{"formula": "Cd₂AsBr", "sg": "I4̄2d", "xc": "derived from HSE06 and from an estimate of the branch point (r2SCAN+rVV10)", "EBP − E_VBM (shifted) [eV]": 1.165}
{"formula": "SnCdP₂ chalcopyrite", "xc": "derived from HSE06 and from an estimate of the branch point (r2SCAN+rVV10)", "EBP − E_VBM (shifted) [eV]": 0.476}